Computed values

Formula	Space group	Theory	Bulk modulus B [GPa]
Pb4SnS4Se	R3m	SevenNet-l3i5 (machine-learned potential)	51
Nb3Ir	Pm-3n	DFT (PBEsol)	241
Pt3AuZn4	P4/mmm	DFT (PBEsol)	182
ordered Ba0.5Sr0.5Mg	P4/mmm	DFT (r2SCAN)	18